PET-OMat-S (machine-learned potential) gives an As dopant on a Ge site (site 8 of 8) in SnSi7Ge8 (space group P1) (substitution level 1/16) a substitution energy of 0.24 eV.

DFT (r2SCAN) predicts that the (100) surface of TiNbO4 (space group I-4m2) (7.8 Å film) (remark: doubtful) has a density of states within about 0.2 eV of the Fermi level of 0.240 states/eV per atom.